* YSb7(PO4)8 in Cm, No. 8: rev-vdW-DF2 enthalpy of formation -2.10 eV/atom
* half-Heusler LuPdBi in F-43m, No. 216: r2SCAN+rVV10 enthalpy of formation -0.96 eV/atom
* Ta6W5Ir in Immm, No. 71: r²SCAN enthalpy of formation -0.24 eV/atom
* SrPd in Cmcm, No. 63: r²SCAN enthalpy of formation -0.61 eV/atom